Q: What does DFT-r2SCAN give for ScV2O4 (R3m)?
A: The density is 4.44 g/cm3 and the cohesive energy (E_coh) is 6.48 eV atom⁻¹.

Q: What does r2SCAN+rVV10 give for CsSbO3 (R-3, No. 148)?
A: The calculated energy band gap is 3.3 eV.

Task: estimate the DFT-r2SCAN result for Ba3MgSi2O8 (C2/c, No. 15) (no spin).
Answer: calculated energy band gap 5.6 eV

Q: What does DFT-PBEsol give for TlLaO(CO3) (P-6m2, No. 187)?
A: The enthalpy of formation is -2.1 eV atom⁻¹.

Q: What does DFT-r2SCAN give for MgCdO2 (R-3m)?
A: The density is 6.27 g/cm3 and the cohesive energy (E_coh) is 4.17 eV atom⁻¹.

Task: estimate the r2SCAN+rVV10 result for Zn2Al4Cr3Te12 (C2/m).
Answer: E_exfol 15.1 meV/Å²

Q: What does DFT-PBEsol give for a (110)-oriented surface of WPt2 (Immm, No. 71)?
A: The surface energy is 2.4 J/m².

Q: What does r2SCAN+U give for Ni3Ga2GeO8 (P213, No. 198)?
A: The shear modulus G is 90 GPa and the modulus of elasticity in tension is 235 GPa.

Task: estimate the DFT-r2SCAN result for TaW2 (P-3m1, No. 164).
Answer: density 18.45 g/cm3, signed distance to the hull of all other phases (positive above) 34 meV atom⁻¹, cohesive energy (E_coh) 8.05 eV atom⁻¹ and total DOS at the Fermi energy 0.40 per eV per atom

Q: What does DFT-r2SCAN give for Na3Mg2NbO6 (Fddd, No. 70)?
A: The mean atomic volume is 11 Å³/atom.

Task: estimate the RPBE result for a (110)-oriented surface of Cu2Ti3O7 (P-1, No. 2).
Answer: RPBE adsorption energy of CO -0.71 eV, RPBE adsorption energy of H2O -0.51 eV and DFT-RPBE adsorption energy of CO relative to that of H2O -0.20 eV

Task: estimate the DFT-r2SCAN result for a (100)-oriented surface of BeZnGe2As4 (Pc, No. 7).
Answer: surface energy 0.7 J/m²

Task: estimate the DFT-r2SCAN result for Ba4Pd (Cmcm, No. 63).
Answer: calculated energy band gap 0.0 eV

Task: estimate the DFT-r2SCAN result for Zr16InC8Te7 (P-6m2, No. 187).
Answer: net magnetic moment μ 0.0 μB per atom

Q: What does DFT-r2SCAN give for Li3Ga3As4O12 (I-43d)?
A: The bulk elastic modulus is 51 GPa.

Q: What does RPA, on RPBE's structures give for a (0001)-oriented surface of PdAg4Au7 (P3m1, No. 156) (sites: 1)?
A: The adsorption energy of CO in the random phase approximation is -0.02 eV.